Calculated properties

the reaction SiH3CH3* → CH3* + SiH3* on Ru/Si-terminated CsCl-type RuSi(110) precovered with 3.1 PF3 per nm² (0.97 nm² cell) was studied in RPBE//rev-vdW-DF2 (remark: not checked against measurements; it may split as it lands), where its reaction energy (each species adsorbed separately) equals 0.77 eV.
the reaction Al(CH3CH(CH2)CH3)(dmap)* → Al(dmap)* + CH3CH(CH2)CH3* on Al-terminated NiAl(100) (dmap: 1-dimethylamino-2-propoxide) was studied in r2SCAN+rVV10//rev-vdW-DF2 (remark: this method puts whole depositions too far uphill), where its reaction energy (each species adsorbed separately) equals -0.29 eV.
The reaction O-H* + Co(iPr-amd)2 → O-Co(iPr-amd)* + HiPr-amd (first ligand exchange; iPr-amd = N,N'-diisopropylacetamidinato) on low-cristobalite SiO2(101) with 4.9 single silanol groups per square nanometre (in-plane supercell area 1.63 nm²) was studied in rev-vdW-DF2//r2SCAN+rVV10 (remark: not checked against measurements), where its reaction energy (from the separated reactants to the separated products) equals -0.30 eV, its reaction energy (from the separated reactants to the adsorbed products, before desorption) equals -1.60 eV and its desorption energy of the gaseous product equals 1.31 eV.
Within r2SCAN+rVV10, the etch step H(g) → H (on the site's neighbour Si), with none of the surface's bonds parted (the first reaction of H• near the Ge-Si back bond of (*Ge)(*Si)GeH2; once the site has reacted with 1 H2) on Si0.5Ge0.5(100)(2×1) with two H per dimer (one on each atom) (near the site: one Si that starts bonded to Si at 2.35, Si at 2.37, Si at 2.38 and Ge at 2.39 Å, 1.22 nm² cell) (remark: not checked against measurements; one random arrangement of the alloy) is found to have a reaction energy (from the separated reactants to the product) of -0.76 eV.
Within RPBE//rev-vdW-DF2, splitting of Si(CH3)3(OH)* into co-products Si(CH3)3* and OH* on the (110) face of tungsten (remark: not checked against measurements) is found to have a reaction energy (each species adsorbed separately) of -0.07 eV.
the reaction SiF3I* → SiF3* + I* on Si-terminated HfSi(210) (axes b < c < a) was studied in optB88-vdW//rev-vdW-DF2 (remark: not checked against measurements), where its reaction energy (each species adsorbed separately) equals -1.49 eV.
decomposition of adsorbed Al(CH3)ClF to adsorbed AlClF and adsorbed CH3 on Al/Ru-terminated RuAl(110) was studied in rev-vdW-DF2 (remark: this method puts whole depositions too far uphill), where its reaction energy (each species adsorbed separately) equals -0.07 eV.
The reaction O-H* + SiH3Cl → O-SiH3* + HCl (first ligand exchange) on hydroxylated monoclinic HfO2 (-111) with terminal and bridging OH densities of 2.3 and 2.3 nm⁻² respectively (A_cell = 1.31 nm²) was studied in rev-vdW-DF2//r2SCAN+rVV10 (remark: not checked against measurements; other bonds change too), where its reaction energy (from the separated reactants to the separated products) equals -0.14 eV, its reaction energy (from the separated reactants to the adsorbed products, before desorption) equals -0.72 eV and its desorption energy of the gaseous product equals 0.58 eV.
Within optB88-vdW//rev-vdW-DF2, the loss of one H atom from adsorbed NH3 to the Mo(110) surface, leaving NH2* and H*, at a CH2CHCHCH2 precoverage of 1.8 per nm² (slab cell with a surface area of 1.12 nm²) (remark: not checked against measurements; the layer has a lower arrangement that the search missed) is found to have a reaction energy (each species adsorbed separately) of -1.08 eV.
the reaction CH2CHCO* + O* → CHCHCO* + OH* on Ni(111) was studied in RPBE//rev-vdW-DF2 (remark: not checked against measurements), where its reaction energy (each species adsorbed separately) equals 0.09 eV.
The reaction PH3(g) → PH2* + H* (dissociative adsorption; PH2 goes to the In rest atom and H to the In adatom) at an adatom and the nearest rest atom (bare In and bare In) on In-adatom-stabilized clean InN(0001)-(2×2) surface (in-plane supercell area 1.30 nm²) was studied in r2SCAN+rVV10 (remark: not checked against measurements; its electronic state is in doubt), where its reaction energy (from the separated reactants to the product) equals -1.34 eV.
Within r2SCAN on r2SCAN+rVV10 geometries, the reaction In-O + H2S → In-SH + H-O of one molecule with one In-O bond in amorphous In2O3 (at one 2.12 Å bond picked for a low transition state, with the attacked In bonded to 6 O, and the leaving O to 3 In at angles of 93° and 102° to the bond) (remark: the same calculation in r2SCAN+rVV10 missed its lab check on reaction energies; a learned potential made the glass; other bonds change too; the search is unsure in glasses with a metal; the molecule falls apart with no barrier) is found to have a reaction energy (from the free gas and the empty glass, negative if favourable) of 1.38 eV.